Calculated properties

amorphous Ga-Zn-O with Ga:Zn = 1:5, Zn atom (bonded to 4 O; 2.73 Å from the defect) at interstitial H (charge +1; as a hydroxyl; nearest metals Zn at 2.3 Å, Zn at 2.4 Å, Zn at 2.5 Å, Zn at 2.7 Å and Zn at 3.0 Å)
functional: HSE06 on r2SCAN geometries
remark: such values missed their lab check; a learned potential made the glass
⁶⁷Zn NMR quadrupolar coupling parameter C_Q: 18.2 MHz